[LAK] K2SnBr6 (#87), with the lattice vectors of K2GeBr6: CBM effective mass = 0.48 m₀
[PBEsol] PbS (R3m): CBM effective mass = 0.93 m₀ [experimental value: PbS (halite, Fm-3m): electron mass 0.16 m_e (density-of-states)]